vacuum-separated Hf0.5Zr0.5O2 (100) slab containing 6 cation planes and constructed from the non-centrosymmetric orthorhombic structure (space group Pca2_1), polar axis c, Hf and Zr in alternate planes, 1×2 cell, bare, doped with 1 Sr for Hf and 1 O vacancy per 51 Å² cell, dopants in the outermost cation layer at the face with the lower vacuum level before doping / PBEsol on r2SCAN+rVV10 geometries (remark: not checked against measurements) / E_sol vs. SrO (rock salt, consumed) and HfO2 (monoclinic, released): -0.792 eV per Sr / change in vacuum level difference upon doping (initially higher-E_vac face minus initially lower-E_vac face): 1.15 eV
slab model of the tetragonal ZrO2 (101) surface (P42/nmc, free-standing, 6 cation layers), indexed with a = 3.6 Å, b = 3.6 Å, c = 5.2 Å, no adsorbates, Sr-doped in the second cation layer, 1 Sr on Zr sites and 1 O vacancy per 45 Å² cell / r2SCAN+rVV10 (remark: not checked against measurements) / E_sol vs. SrO (rock salt, consumed) and ZrO2 (monoclinic, released): -0.510 eV per Sr / doping-induced change in the vacuum level difference (dopant-side surface minus opposite surface): -0.85 eV